First-principles data

1. In3Al2PSb4 in R3m: GAM (remark: doubtful: the pseudopotential, basis or grid may have caused an error; without LO-TO splitting) highest Γ-point phonon frequency 399 cm^-1